DFT results

| Compound | Case | Functional | Remark | E_seg vs. substitutional solute in bulk Ir (E_seg < 0: segregation favored) [eV] |
|---|---|---|---|---|
| Sn at the Σ5 (001) twist boundary in face-centred cubic Ir | segregation site: most open Ir, boundary area per solute atom = 0.74 nm² | r²SCAN | this method missed its lab check | -0.86 |